Simulation summary

r2SCAN+D3(BJ) gives a two-dimensional (2D) nanosheet of Cu2O4S (Fddd) (N = 3 layers) a cleavage energy E_cl of 0.61 J/m^2.
DFT (PBE) gives C5NbTa3Ti(010) (Imm2) (6.7 Å slab) a calculated band gap of 0.00 eV.
WC gives the neutral In_Ag defect in AgInLi2 (F-43m) (periodic cell with 32 atoms) a near-Fermi-level density of states (DOS, window half-width ≈ 0.4 eV) of 0.317 states/eV per atom.
r2SCAN meta-GGA predicts that AlGa3P2As2 (Pm) (remark: doubtful: it includes the strain energy of another functional's geometry) has a mixing energy relative to Al2PAs and Ga2PAs in the Pmn21 structure of -2.719 meV per atom.